Computed values

α-cristobalite SiO2(101) with a single-silanol density of 4.9 nm⁻², reaction O-GeCl3* + NH3 → O-GeCl2(NH2)* + HCl (co-reactant's ligand exchange; following O-H* + GeCl4 → O-GeCl3* + HCl; the grafted Ge is bonded to one O of the surface), in-plane supercell area of 1.63 nm² by transition-state theory on HSE06-D3(BJ)//r2SCAN+rVV10 with a ωB97M-V cluster correction (remark: r2SCAN+rVV10 missed its lab check on barriers; the products lie above the transition state) → lg(k/s⁻¹) for passage over the barrier from the adsorbed state at 300 °C 6.3, lg(k/s⁻¹) for passage over the barrier from the adsorbed state at 400 °C 7.2
amorphous In-Ga oxide (In:Ga = 1:1), O atom (neighbours Ga at 1.90 Å (which has 4 O), Ga at 1.93 Å (4 O), Ga at 1.98 Å (5 O); 2.38 Å from the defect) at an O vacancy (charge 0; the missing O was bonded to 3 Ga; nearest metals Ga at 1.5 Å, Ga at 1.6 Å, Ga at 2.4 Å, In at 3.4 Å and Ga at 3.4 Å) by r2SCAN ΔSCF (remark: not checked against measurements; a learned potential made the glass) → O 1s chemical shift in binding energy, referenced to the average of all O sites in the defect-free film 0.68 eV
reaction in which HO2⁻ in water oxidizes the silicon–silicon bond of the Si model cluster SiF3-SiH2OH, multistep oxidation in 1 M etchant with 3 extra explicit solvent waters by ωB97M-V/SMD//B3LYP-D4 (remark: this method missed its lab check) → overall free-energy barrier ΔG‡ (25 °C, largest climb from the reactants or any earlier minimum, even an off-pathway one) 66.2 kJ mol⁻¹, base-10 logarithm of the per-bond Eyring rate in s⁻¹ at 25 °C and an etchant concentration of 1 mol L⁻¹ 1.2
antipolar orthorhombic (Pbca) Hf0.5Zr0.5O2 doped with 6.25 cat.% Tm, charge-compensated by oxygen vacancies on 1.56% of the O sites, zero stress, one Hf15Zr15Tm2O63 special quasirandom structure (SQS) by DFT-LDA (remark: not checked against measurements; 4f levels left out) → calculated band-gap energy (counting any defect levels) 3.5 eV
Au monomer on Os(0001) by r2SCAN+rVV10 → d_min(adatom–Os) at the saddle point of the lowest-energy hopping path 2.62 Å, adatom height at the transition state of the easiest hop, relative to the clean surface's outermost atom 2.21 Å, net Bader charge at the saddle point of the lowest-energy hopping path -0.19 e, unsigned Hirshfeld spin moment of the adatom in the transition state for the easiest hop 0.00 μB
bare rutile TiO2(110), reaction Ti* + Hdmae(g) → Ti(dmae)* + H* (on O) (dmae = 2-dimethylaminoethoxide) at a top Ti atom (originally bonded to 5 O), 1.15 nm² cell by r2SCAN+rVV10 (remark: not checked against measurements; sensitive to the slab's thickness) → reaction energy of the ligand uptake step -2.29 eV
the gas-phase protolysis TaH3Cp2 + CH3OH → TaH3(CH3O)Cp + CpH by ωB97M-V//ωB97X-D3(BJ) (remark: this method missed its lab check on transition metals' reaction enthalpies) → Δ_rH(298 K) 74.3 kJ mol⁻¹, reaction Gibbs energy Δ_rG at 100 °C and 1 bar 58.7 kJ mol⁻¹, reaction Gibbs energy Δ_rG at 200 °C and 1 bar 55.0 kJ mol⁻¹, reaction Gibbs energy Δ_rG at 300 °C and 1 bar 51.5 kJ mol⁻¹, reaction Gibbs energy Δ_rG at 400 °C and 1 bar 48.0 kJ mol⁻¹
InGaZnO4 (indium gallium zinc oxide) [P2/m, monoclinic], Zn-on-Ga antisite defect neighboring an O vacancy defect, Ga and Zn ordered in rows, charge 0, spin 1/2, on the O site with 2 Ga and 2 Zn at a mean 1.99 Å, about Cs symmetry, nucleus: O with 1 Zn at 1.97 Å and 3 In at 2.17 to 2.18 Å, 1.97 Å from the atom with the most spin, mean of 2 alike by DD-PBE0 on HSE06 geometries (remark: this charge is never the stable one) → a_iso(¹⁷O) -47.3 MHz, anisotropic ¹⁷O hyperfine coupling constant b (A∥ = a + 2b) -4.92 MHz, ¹⁷O nuclear quadrupole coupling e²Qq/h -1.03 MHz, site spin magnetisation (Voronoi-cell integration) 0.039 electrons
α-Al2O3 [R-3c], C on Al's site next to Cl on O's site, in its lowest form at each charge by HSE06 hybrid DFT (remark: the supercell may bias an open shell's anisotropy; not checked against measurements) → (+2/+1) charge transition level above the VBM at -1.5% hydrostatic volume change 4.015 eV, (+2/+1) charge transition level above the VBM at +1.5% hydrostatic volume change 4.215 eV, Fermi level above E_V at which the stable charge state changes between +2 and +1, with -2% biaxial strain in the (001) plane 4.354 eV, Fermi level above E_V at which the stable charge state changes between +2 and +1, with +2% biaxial strain in the (001) plane 3.669 eV, Fermi level above E_V at which the stable charge state changes between +2 and +1, for the lowest-energy defect orientation at -1% strain under uniaxial stress along [100] 4.174 eV, Fermi level above E_V at which the stable charge state changes between +2 and +1, for the lowest-energy defect orientation at +1% strain under uniaxial stress along [100] 4.030 eV
Al(N(CH3)2)2Cl/Ni2Al3(10-11) (Al-terminated) by detailed balance with unit sticking on r2SCAN+rVV10//rev-vdW-DF2 (remark: the same calculation in rev-vdW-DF2 missed its lab check on binding energies) → base-10 logarithm of the desorption rate constant in s⁻¹ at 200 °C -17.2, base-10 logarithm of the desorption rate constant in s⁻¹ at 300 °C -10.7, base-10 logarithm of the desorption rate constant in s⁻¹ at 400 °C -6.2
Ru(0001), with a quarter layer of O in hcp hollows (2×2), C atom (in C4H11NSi; bonded to 3 H and C; 1.7 Å above the adsorbate-free surface's top heavy atom) of reacted SiH3(NEt2) (split into C4H11NSi (on O and Ru) and 2 × H (on Ru)), coverage 0.99 per nm² by r2SCAN on r2SCAN+rVV10 geometries (remark: other products may be lower) → atoms-in-molecules (AIM) charge on C in the ground state 0.08 e, Bader charge on C in the core-hole state, including the charge of the hole -1.10 e, core-hole-induced increase in the adsorbate's Bader electron count (overestimates CT) 0.45
bare (10-10) surface of GaN, band of the rock of CH3 bonded to N (the 3rd highest in wavenumber of 3 such; one mode per cell) at the reacting site after the step Hf(NMe2)4 → Hf(NMe2)3* + NMe2*, in-plane cell area of 1.0 nm² by rev-vdW-DF2 (remark: not checked against measurements; the product may have lower forms) → integrated IR absorption intensity per cell, polarised along the surface normal 1.1 km/mol
Sn monomer on Ti(0001) by DFT (PBEsol) (remark: the program warned about an electronic state) → shortest adatom–Ti bond length at the global-minimum site 2.72 Å, vertical adatom height in the most favourable adsorption site, referenced to the clean surface's outermost atom 2.18 Å, Hirshfeld spin moment (absolute value) of the adsorbed atom at its global-minimum adsorption site 0.01 μB
cubic gallium monoarsenide, C atom occupying an As lattice site neighboring a Ga-on-As antisite defect, charge +1, Cs symmetry, local vibrational mode: the 3rd highest of 3, mainly a stretch of Ga-C by r2SCAN meta-GGA (remark: the structure may be metastable in r2SCAN; the ground state's spin is unsure) → fractional contribution of the defect's carbon atom to the kinetic energy of the mode 0.94, kinetic energy fraction of the mode localized on a Ga neighbor at 2.06 Å from the defect C 0.04, vibration angle of the defect's C atom from a ⟨111⟩ direction 9 °
zincblende zinc monosulfide [F-43m, cubic], P atom occupying a S lattice site, net magnetization 1 μB (q = 0), 0 μB (q = -1) by DD-r2SCAN (remark: such values missed their lab check) → reorganization energy in charge state 0, from the optimized geometry of charge state -1 0.42 eV, Huang–Rhys factor on the q = 0 potential energy surface, starting from the q = -1 structure 19, effective phonon energy ħΩ in charge state 0, along the 0/-1 configuration coordinate 20 meV, reorganization energy in charge state -1, from the optimized geometry of charge state 0 0.60 eV, Huang–Rhys factor on the q = -1 potential energy surface, starting from the q = 0 structure 20, effective phonon energy ħΩ in charge state -1, along the 0/-1 configuration coordinate 28 meV
C [Fd-3m], Zn on C's site, charge -1, spin 1/2, about C3v symmetry, nucleus: C with 4 C at 1.53 to 1.55 Å, 2.35 Å from the atom with the most spin, mean of 3 alike by DD-PBE0 on HSE06 geometries → ¹³C isotropic hyperfine parameter a_iso 27.8 MHz, ¹³C anisotropic hyperfine parameter b (A∥ = a + 2b) 4.70 MHz, site spin magnetisation (Voronoi-cell integration) 0.035 electrons
RhSi (rhodium monosilicide) [Pnma, orthorhombic], Mg interstitial migration, short axis b, intermediate axis a, long axis c by PBEsol on r2SCAN geometries (remark: not checked against measurements) → activation energy for migration in the [010] direction 0.67 eV, migration barrier within the (100) plane 1.01 eV, 3D migration barrier 1.75 eV, dissolution energy of Mg at the rate-limiting saddle point (reference: bulk magnesium) 3.69 eV, energy of the true interstitial relative to the lowest-energy configuration, in which it occupies a host site 0.13 eV, direct interstitial hopping barrier (no intermediate substitutional configuration) 0.88 eV
ZrSi2 (zirconium disilicide) [Cmcm, orthorhombic], F interstitial defect, F incorporated from HF with loss of H2, at its preferred site coordinated to 1 Si and 1 Zr by r2SCAN meta-GGA (remark: not checked against measurements) → heat of solution without zero-point correction 1.90 eV, solution energy E_sol including zero-point energy 1.85 eV
a shorted capacitor of polar (Pca21) Hf0.5Zr0.5O2 (001) between Ir(001) electrodes, 8 cation planes thick, ordered alloy, fcc Ir strained to fit the film, abrupt single-domain model, polarization counted from cubic fluorite by LDA on r2SCAN+rVV10 geometries (remark: not checked against measurements; the electrode is strained by up to 7.4%; an electrode reconstructed) → through-thickness electric field in the film (positive along P, negative against it) 4.4 MV/cm
cubic scandium sesquioxide, K interstitial defect by DD-RSH-CAM (remark: the carriers may be the host's own; a lower state may be missing; this method missed its lab check on levels) → zero-phonon line for hole capture in charge state 0 5.86 eV, Franck-Condon shift d_FC for capture of a hole by a center of charge 0 1.31 eV, average vibrational quantum for hole capture by a center of charge 0 61 meV, lower bound on the electron–phonon coupling strength (Huang–Rhys S) for hole capture at defect charge 0 21.6, classical activation energy for non-radiative capture of a hole by the defect with charge 0 3.92 eV, PL band maximum ħω_max for radiative capture of a VBM hole in charge state 0 4.54 eV
aqueous oxidation of the Si-Ge bond of Si(OH)-Ge at a corner of a ten-atom cage cut from silicon and capped with H, as on a (111) face, with Si elsewhere (a cluster model of SiGe) by HO2⁻, multistep oxidation in 1 M etchant with 3 extra explicit solvent waters by r2SCAN-D4/SMD//B3LYP-D4 (remark: this method missed its lab check; the change with temperature is unreliable; ωB97M-V's barriers for Ge and SiGe are far above those from measured etch rates) → base-10 logarithm of the per-bond Eyring rate in s⁻¹ at 80 °C and an etchant concentration of 1 mol L⁻¹ 5.8
wurtzite aluminium nitride, Be atom occupying an Al lattice site neighboring a Si atom occupying an Al lattice site, spin-1/2 center with charge +1, near-Cs symmetry by PBEsol on HSE06 geometries → spin population summed over all Al atoms 0.02 electrons, spin population summed over all Be atoms 0.01 electrons, spin population summed over all N atoms 0.96 electrons, spin population summed over all Si atoms 0.00 electrons
Rh(acac)(CO)2 adsorbed on Rh(211) precovered with 11.2 B per nm², 1.78 nm² cell, acac: acetylacetonate by rev-vdW-DF2 (remark: this method missed its lab check on clean surfaces; the surface itself rearranges; an adsorbed state may be short-lived; it binds differently on the clean surface) → weakening of adsorption relative to the clean surface (positive if weaker) 0.76 eV
Mg solute at the Σ9 (221)[1-10] STGB in bcc Mo, replacing Mo, 3.36 solute atoms per nm² by PBEsol + Landauer transport (remark: the same calculation in r2SCAN missed its lab check on pure metals' clean boundaries; may not be converged) → solute contribution to the specific grain boundary resistance 0.205 fΩ m², resistance-area product 1.05 fΩ m², average electron reflection coefficient 56.5 %, G/A (Landauer) 0.5378 ×10¹⁵ S/m²
Al(N(CH3)2)Cp adsorbed on Al-terminated NiAl(100) by optB88-vdW//rev-vdW-DF2 (remark: the same calculation in rev-vdW-DF2 missed its lab check; an adsorbate's ring lies on the surface, and has nearly left its metal) → formation energy referenced to solid Al and gas-phase CH4, NH3 and H2 4.10 eV
homogeneous gas reaction SiHCl3 + GeH2 → GeH2ClSiHCl2 (bond insertion) by transition-state theory with Eckart tunneling on CCSD(T)//ωB97X-D3(BJ) (remark: the same calculation in ωB97M-V missed its lab check on rates; may be far slower at low pressure; its basis overbinds saddles with such heavy atoms, so the barrier is probably too low) → log10(k_∞/cm³ molecule⁻¹ s⁻¹) at 100 °C -16.1, log10(k_∞/cm³ molecule⁻¹ s⁻¹) at 200 °C -15.6, log10(k_∞/cm³ molecule⁻¹ s⁻¹) at 300 °C -15.3, log10(k_∞/cm³ molecule⁻¹ s⁻¹) at 400 °C -15.0
bare Ta(110), Cl atom (bonded to Si, and to 3 Ta of the surface) of intact adsorbed SiMe3Cl, coverage 0.81 per nm² by RPBE ΔSCF on r2SCAN+rVV10 geometries (remark: not checked against measurements; at best metastable, as a reacted form is lower) → core-level Cl 2p3/2 binding-energy shift (relative to Cl bonded to Si in gaseous SiMe3Cl, after adding the adsorbate-free surface's work function) 0.29 eV
bare Ir(111), band of the symmetric Ir-N stretch of NH2 bonded to two Ir (2 modes per cell) at the reacting site after the step N2H4 → NH2* + NH2* (N2H4 dissociates at its N-N bond), 1.0 nm² cell by r2SCAN+rVV10 (remark: the product may have lower forms) → average length of the bonds undergoing the stretching vibration 2.079 Å, Cartesian IFC between the bonded atoms in the bond direction 8.8 eV/Å²
amorphous In-Ga-Zn oxide (In:Ga:Zn = 1:3:6), O atom (bonded to 4 Zn; 2.88 Å from the defect) at an O vacancy (charge +2; the missing O was bonded to 1 Ga and 3 Zn; nearest metals Zn at 2.0 Å, Zn at 2.5 Å, Zn at 2.8 Å, Zn at 2.8 Å and Ga at 3.0 Å) by HSE06 on r2SCAN geometries (remark: such values missed their lab check; a learned potential made the glass; includes a lasting rearrangement of the glass) → ¹⁷O NMR quadrupolar coupling parameter C_Q -3.31 MHz
4H-carborundum, vanadium atom occupying a Si lattice site neighboring a F interstitial defect, 4H polytype, charge +2, on the Si site with 4 C at 1.88 to 1.89 Å, atom: V with 1 F at 1.88 Å, 4 C at 1.92 to 2.05 Å and 3 Si at 2.51 to 2.52 Å, part of the defect by PBEsol ΔSCF on r2SCAN geometries (remark: such values missed their lab check, which had only other elements; less sure, as charge may have moved towards the hole) → V 2p core-level binding-energy shift relative to vanadium (V) on the Si site at charge +1 0.43 eV
(-111) facet of monoclinic HfO2, bare before replacement of O by 2 Br at 0.8 nm⁻², recoil ejection of HfBr from the surface, outward normal recoil on the HfBr moiety as a whole, bridging ligands shared with neighbours included, surface coordination 6 Hf-O/1 Br-Hf, Hf 2.67 Å down from the highest atom, 1.31 nm² surface cell, 0 K by r2SCAN molecular dynamics (remark: not checked against measurements; it probably comes clear as an ion, and the cost of making it neutral is counted; it passes close to another atom; the threshold for a recoil of one of its atoms alone could be quite different) → E_th for ejection of Hf as HfBrO2 19.8 eV
two-HF pathway for Si–N cleavage of the silicon nitride model cluster Si(NH2)2(OH)-NH2 in water, 3 additional explicit water molecules, 1 M preassociated etchant, associative pathway by DLPNO-CCSD(T)/CBS//B3LYP-D4 plus ωB97M-V/SMD solvation (remark: this method missed its lab check) → product-complex free energy at 25 °C, referenced to the free reactants -122.3 kJ mol⁻¹